Calculated properties

HSEsol gives TlAlPo2 (space group I4/mcm) (+1.5% biaxial strain in the (001) plane) a calculated lowest direct band-gap energy E_dir of 0.684 eV and a median optical excitation energy of 3.458 eV. r2SCAN+rVV10 predicts that SnVPt2Se8 (space group P2/m) has a V/N of 22.3 Å³/atom.